O trapped at a vacancy of Ti in hexagonal Ti3SiC2 [P63/mmc] (minimum-energy site among the crystallographically distinct Ti positions) was studied in r2SCAN+rVV10 on rescaled r2SCAN geometries (remark: not checked against measurements; the lowest interstitial has a host atom off its site, which may take a high barrier to reach; the lone vacancy reconstructs, with one Si atom moved from its own site to a site of Ti), where its base-10 logarithm of the number of vacancies per host atom needed to bind half of the oxygen atoms at 100 °C equals -19.3, its base-10 logarithm of the number of vacancies per host atom needed to bind half of the oxygen atoms at 400 °C equals -10.6 and its base-10 logarithm of the number of vacancies per host atom needed to bind half of the oxygen atoms at 800 °C equals -6.6.